DFT results

β-tantalum heminitride (11-20), 5.3 Å slab; r²SCAN+SOC; electronic density of states near the Fermi level (within about 0.2 eV): 0.847 states/eV per atom
La3Ni7Cu2 [C2/m], (100) surface, 8.2 Å film; PBEsol; electronic density of states near the Fermi level (within about 0.2 eV): 0.669 states/eV per atom
tetragonal Ag2LaZn2 (100) [#139], 4.3 Å slab; HSE12s; electronic density of states near the Fermi level (within about 0.2 eV): 0.763 states/eV per atom
rhombohedral Cu2NiSn4 (10-11) [#166], 10.8 Å slab; LDA; electronic density of states near the Fermi level (within about 0.2 eV): 0.418 states/eV per atom
CoPt3 [R-3m], (11-20) surface, 8.2 Å film; r²SCAN+rVV10; electronic density of states near the Fermi level (within about 0.2 eV): 0.961 states/eV per atom; spin polarization P close to the Fermi level: -42.32 %; maximum spin magnetic moment on a single atom: 2.295 μB
PdAu8, (110) film, about 12 Å thick ({100} on the underlying cubic axes), with Li for the outermost Au; PBEsol; electronic density of states near the Fermi level (within about 0.2 eV): 0.309 states/eV per atom
Nb2Co, (101) film, about 10 Å thick, with Mn for the outermost Co; SG4; electronic density of states near the Fermi level (within about 0.2 eV): 1.284 states/eV per atom
hexagonal CrRu3 [#187]; r²SCAN+rVV10; electronic density of states near the Fermi level (within about 0.2 eV): 0.928 states/eV per atom; mean Fermi speed: 4.586 10⁵ m/s
tetragonal La3Zn2 [#139]; r²SCAN+SOC; electronic density of states near the Fermi level (within about 0.2 eV): 0.974 states/eV per atom
monoclinic Nb2Se4V [#12]; HSE06 (remark: not the ground state); electronic density of states near the Fermi level (within about 0.2 eV): 0.200 states/eV per atom; spin polarization P close to the Fermi level: 33.58 %; maximum spin magnetic moment on a single atom: 2.420 μB
tetragonal Bi4Ni (100) [#125], 9.7 Å slab; r2SCAN; electronic density of states near the Fermi level (within about 0.2 eV): 0.513 states/eV per atom
BaAu3Ge, (100) film, about 12 Å thick (on the ordered crystal's own axes), with Cu for the outermost Au; r2SCAN; electronic density of states near the Fermi level (within about 0.2 eV): 0.393 states/eV per atom